DFT results

pyrite-type MgSe2 (Pa-3, cubic) by DD-PBE0 → calculated smallest direct gap 2.676 eV
IrNaTe2 (P6_3/mmc, hexagonal), -1.5% (0001) biaxial strain by r2SCAN → calculated smallest direct gap 1.013 eV
PtSeS (P2/m, monoclinic) by HSE06 → calculated smallest direct gap 1.368 eV
Ga2SSe2 (I41md) by HSE06 → calculated smallest direct gap 2.844 eV
Rb2PbZnF6 (Fm-3m), at 5 GPa by HSE06 → calculated smallest direct gap 6.234 eV
WTa2HfO10 (P4, tetragonal), same cell size and shape as HfV2WO10 by HSE06 → calculated smallest direct gap 3.361 eV
Ca4PSbBr2 (P2/m, monoclinic) by HSE06 → calculated smallest direct gap 1.657 eV
MgLiCsTe2 (I-4m2, tetragonal) by SCAN+rVV10 → calculated smallest direct gap 2.964 eV
BaZnBO3F (P-6) by HSE06 → calculated smallest direct gap 6.098 eV
B5Bi2As2Sb (R3m, rhombohedral) by B1WC → calculated smallest direct gap 1.276 eV
InGa3PSb2As (Pmm2), -3% uniaxial strain along [001], other dimensions held by M06-SX → calculated smallest direct gap 0.720 eV
GaAlInB2N5 (Cm) by DD-r2SCANH → calculated smallest direct gap 3.736 eV
Co2SbAsS2 (P2_1, monoclinic) by HSE06 → calculated smallest direct gap 1.756 eV
CaY2O4 (Fd-3m) by PBEsol → calculated smallest direct gap 4.284 eV
NaSe (P-1, triclinic) by HSE06 → calculated smallest direct gap 2.048 eV
SrLiNaBr4 (Cm, monoclinic), at a pressure of 1 GPa by r2SCAN → calculated smallest direct gap 5.070 eV